Compound & System & Theory & Remark & r(Sr_attacked–O_leaving) [Å] & Distance of the molecule's fluorine atom from the attacked strontium atom [Å] & Separation between the incoming molecule's F and the transferred H [Å] & O···H distance (leaving atom to transferred atom) [Å] \\
\hline
SrTiO$_{3}$ (amorphous) & reaction Sr-O + HF → Sr-F + H-O of one molecule with one Sr-O bond, at one 2.54 Å bond picked for a low product, with the attacked Sr bonded to 7 O, and the leaving O to 1 Ti and 3 Sr at angles of 100°, 104° and 146° to the bond, in the product & r2SCAN+rVV10 & a learned potential made the glass; other bonds change too; the molecule falls apart with no barrier; the attacked bond doesn't fully break & 2.77 & 2.48 & 1.65 & 0.98 \\